According to r²SCAN, CoFeB (031) (No. 69) has a workfunction of 4.7 eV.